Computed values

Calculations on Li2TaNbO6 (C2) with SevenNet-0 (machine-learned potential) yield a formation energy of -2.6 eV per atom. With WC, we obtain for In3Ga3P2As4 (C222) (remark: doubtful: it includes the strain energy of another functional's geometry) a formation energy of -0.2 eV per atom. Calculations on ZrTiO4 (I41/a) with GGA-PBE (remark: doubtful: it includes the strain energy of another functional's geometry) yield a formation energy of -3.2 eV per atom. As measured, ZrTiO4 (Pbcn) has a formation enthalpy of -2024.1 kJ/mol (298 K). Calculations on SnZrHf2O8 (I-42m) with GGA-PBEsol (remark: doubtful: it includes the strain energy of another functional's geometry) yield a formation energy of -3.1 eV per atom. Calculations on AlGaO3 (Cm) with AM05 yield a formation energy of -2.4 eV per atom. Calculations on Sn3ZrSe2S6 (C2/m) with r²SCAN+D3(BJ) yield a formation energy of -0.8 eV per atom. Calculations on Ti2PbCaO6 (Pmm2) with SevenNet-0+D3(BJ) (machine-learned potential) yield a formation energy of -2.8 eV per atom. With PET-OMat-S+D3(BJ) (machine-learned potential), we obtain for alpha-MgCl2 (R-3m) a formation energy of -2.2 eV per atom. In the lab, MgCl2 (R-3m) shows a formation enthalpy of -2.2156 eV/atom (chloromagnesite).